We ran PET-OMat-S (machine-learned potential) on Sc4Al3N7 (C2/m) and found that its lowest zone-center optical phonon frequency (negative if imaginary) is 119.4 cm^-1.
We ran DFT (PBEsol) on Zr3HfO8 (#47) and found that its computed bandgap is 3.3 eV.